| Compound | Symmetry | System | Method | Remark | Result |
|---|---|---|---|---|---|
| orthorhombic MoN (molybdenum mononitride) | Pnma, #62 | one B atom captured by the Mo monovacancy, B next to 3 N, including the vacancy's formation, B taken from B2H6 with release of H2, removed Mo referred to the pure element | r2SCAN+rVV10 on rescaled r2SCAN geometries | not checked against measurements; the defect's cell may have distorted, which slightly raises its energy | dissolution energy neglecting zero-point vibrations 1.88 eV; energy of dissolution (r2SCAN ZPVE included) 1.59 eV |
| Ti cluster of 2 atoms on the hydroxylated α-Al2O3(0001) surface, with 15.3 bridging OH per nm² | - | lowest form found, including any reaction with the surface | rev-vdW-DF2 | the same calculation in r2SCAN+rVV10 missed its lab check; it reacts with the surface, and a lower structure may well be missing | excess energy per atom relative to the bulk metal 0.41 eV; binding energy per atom relative to free atoms (positive = bound) 4.98 eV |
| m-zirconium dioxide | - | (Mg_Zr–V_O) defect complex, charge -1, spin 1/2, on the O site with 3 Zr at a mean 2.09 Å, about C1 symmetry, nucleus: Zr with 6 O at 2.05 to 2.26 Å, 3.43 Å from the atom with the most spin | HSE06 | hardly checked against measurements for such a metal; the orbital term is left out, and may be large; the isotropic part lacks core polarization | ⁹¹Zr dipolar hyperfine term T (A∥ = a_iso + 2T) -11.9 MHz |
| F-terminated m-HfO2(-111) (18.3 F nm⁻²) | - | C atom (bonded to 3 H and Al; one of 2 alike) of intact adsorbed AlMe2(OiPr), coverage 0.76 per nm² | PBEsol ΔSCF on r2SCAN+rVV10 geometries | its lab check passed, but had no case like this; the surface is metastable, as it has a lower form; a bond of the surface opens | binding energy E_b of the carbon 1s level with respect to the vacuum level of the surface without adsorbates (calibrated to one measured line) 289.50 eV |
| rutile titanium dioxide | - | Os_Ti center, charge +1, spin 3/2, about D2h symmetry, nucleus: O with 1 Os at 1.96 Å and 2 Ti at 1.99 to 2.00 Å, 1.96 Å from the atom with the most spin, mean of 2 alike | DD-PBE0 on HSE06 geometries | - | isotropic ¹⁷O hyperfine constant A_iso 0.21 MHz; anisotropic part b of the ¹⁷O hyperfine interaction (A∥ = a_iso + 2b) 2.57 MHz; ¹⁷O quadrupole coupling constant -3.88 MHz; integrated spin magnetization in the atom's Voronoi volume 0.102 electrons |
| amorphous multicomponent oxide with In, Ga and Zn cations in a mole ratio of 2:3:1 | - | Zn atom (bonded to 3 O and 1 H; to 4 O without the defect; 1.66 Å from the defect) at an O vacancy holding one H (charge -1; as H on metal; the missing O was bonded to 1 In, 1 Ga and 2 Zn; nearest metals Zn at 1.8 Å, Zn at 1.9 Å, Ga at 2.1 Å, In at 2.4 Å and In at 3.4 Å) | HSE06 on r2SCAN geometries | such values missed their lab check; a learned potential made the glass; metals trap two of the electrons, and in HSE06 such forms are almost never as stable as charge +1 | C_Q(⁶⁷Zn) 19.2 MHz |
| α-cristobalite SiO2(101) with 4.9 OCH3 per 100 Å² | - | etch step (*O)3Si(OCH3) + HF(g) + NH3(g) → (*O)2SiF(OCH3) + *OH + NH3(g) (HF breaking the Si-O back bond, with NH3 as the proton's relay), 1.63 nm² cell | HSE06-D3(BJ)//r2SCAN+rVV10 with a CCSD(T) cluster correction | not checked against measurements; a better way to the gas may need less | E_des of the gaseous product 0.48 eV |
| reaction Ir(CH2CHCHCH2)(Cp)* → Ir(cyclo[CCHCHCHCH])(CH2CHCHCH2)* + H* on Ir(111) precovered with 5.6 NH per nm² | - | 1.61 nm² cell | optB88-vdW//rev-vdW-DF2 | the same calculation in rev-vdW-DF2 missed its lab check on clean surfaces' barriers; the layer has a lower arrangement that the search missed; counts from the reactant's rearranged layer; the top may be too high, as its layer is in a higher form than the reactant's; the search may have missed a lower arrangement of the layer; any barrier to entering the layer is left out | TS energy vs. gas-phase reactant -0.27 eV |